Simulation summary

Calculations on ZrTiSi₂N₄O₂ (P1) with DFT (PBE) yield an average electron effective mass of 2.56 m0.
With DFT (PBEsol), we obtain for tetragonal zircon BiVO₄(110) (7.7 Å film) a specific surface energy of 0.57 J m-2.
Calculations on a neutral P vacancy defect (v_P) in Au₂PbP₂ (Cmcm) (30-atom cell) with rev-vdW-DF2 yield a DOS within ~0.4 eV of E_F of 0.309 states/eV per atom.
Calculations on ordered WS₀.₅Se₁.₅ (P3m1) with HSE06 hybrid DFT yield a calculated widest DOS gap near the Fermi level E_F of 1.357 eV and a calculated energy gap between occupied and unoccupied states of 1.357 eV.
With WC, we obtain for Si₂CGe (R3m) (under +0.5% of biaxial strain in the (0001) plane (on the ordered crystal's own axes)) a DOS within ~0.4 eV of E_F of 0.207 states/eV per atom.
With PBE0@PBE, we obtain for ordered AlP₀.₅As₀.₅(010) (Cm) (17.9 Å film) a calculated lowest direct bandgap of 2.823 eV.
Calculations on a sheet of SiS2 (P42/nmc) (1 layer) with RPBE+D3 yield an ionization potential of 5.54 eV.
With DFT (PBE), we obtain for a neutral Hg vacancy defect (v_Hg) (site 3 of 3) in Cd₂Hg₃Se₂Te₃ (Cm) (30-atom cell, from the pure elements) a defect formation enthalpy ΔH_f of 1.77 eV.
Calculations on SiGe₂N₄(010) (P2₁/m) (7.6 Å film) with PBE0@PBE yield a calculated lowest direct bandgap of 3.032 eV.
Calculations on a neutral Mg vacancy defect (v_Mg) (site 2 of 2) in Mg₃H₄O₅ (P3̄m1) (48-atom cell) with rev-vdW-DF2 (remark: doubtful: the moment doesn't fit the electron count, so bands are partly filled on this k-mesh) yield a cell spin magnetic moment of 1.89 μ_B and a largest local spin magnetic moment μ_spin of 0.260 μ_B.
Calculations on a Ge-for-Ga substitution (Ge_Ga) (site 2 of 2) in ZnGa₂Se₄ (I4̄) (under +3% of biaxial strain in the (001) plane, 10% Ge) with DFT (PBE) yield an a of 5.799 angstrom, a cell parameter along the c axis of 10.82 angstrom, an average distance from the dopant site to its 4 nearest neighbors of 2.559 angstrom and a volume change per atom of 0.522 %.
With GFN1-xTB (tight binding), we obtain for an As-for-Si substitution (As_Si) (site 3 of 5) in ordered Ge₀.₃₇₅Si₀.₆₂₅ (R3m) (1 in 20) a calculated energy gap between occupied and unoccupied states of 0.000 eV.